{"compound": "Bi2S2BrI", "space_group": "Pmm2", "method": "r²SCAN+D3(BJ)", "average volume per atom [Å³/atom]": 33}